DFT results

compound & space group & case & method & result \\
\hline
Zn2Mn3O8 & C2/m & - & DFT (r2SCAN) & modulus of rigidity (G) 55 GPa; Young modulus 149 GPa \\
Sm3SbO7 & Cmcm & (110) surface & DFT (r2SCAN) & specific surface energy 1.31 J/m² \\